{"formula": "the reaction ZrBr2* → ZrBr* + Br* on Al-terminated D023-ZrAl3(110)", "xc": "r2SCAN+rVV10//rev-vdW-DF2", "remark": "the same calculation in rev-vdW-DF2 missed its lab check; the saddle has no imaginary mode on a rigid slab", "activation barrier from the adsorbed reactant [eV]": 0.68}